With GGA-PBEsol, we obtain for holmium-doped Hf0.5Zr0.5O2, antipolar orthorhombic phase (Pbca), 12.5% of cation sites doped, 3.12% of oxygen sites vacant as compensation (cell and ions relaxed to zero stress, single Hf14Zr14Ho4O62 SQS cell) (remark: not checked against measurements) a ΔE vs. Pca2_1 of -0.5 meV per formula unit.
Calculations on HfO2 in the orthorhombic Pbcn structure with 12.5% Pr on the cation sublattice and 3.12% charge-compensating vacancies on the O sublattice (cell and ions relaxed to zero stress, single Hf28Pr4O62 SQS cell) with r²SCAN+rVV10 (remark: not checked against measurements; the polar phase is strongly distorted) yield a ΔE vs. Pca2_1 of 65.4 meV per formula unit.